Computed values

triclinic BaPb2As2O8 (P1) | r2SCAN meta-GGA (remark: doubtful: it includes the strain energy of another functional's geometry) | energy of mixing from Pb3As2O8 and Ba3As2O8 in the C2 structure 2.217 meV/atom